1. silicon, Sb_Si-S_Si associate, charge state +1, C_3v symmetry: r2SCAN S–Si separation averaged over 3 neighbours of the defect's sulfur atom (64-site supercell, single-k-point sampling) 2.289 angstrom, net integrated spin magnetization 0 μ_B